Calculated properties

Crystal	Case	Functional	Remark	Energy barrier for interlayer sliding [meV per unit cell]	Sliding energy barrier per unit area [meV/Å^2]
anti-aligned bilayer PtS$_{2}$ under interlayer sliding (initial stacking AbC AcB, final stacking AbC BaC)	under a normal load of 4 GPa, stacking sequence read from the bottom, uppercase = anion	optB86b-vdW	not checked against measurements; this method probably binds layers somewhat too strongly	56.91	5.232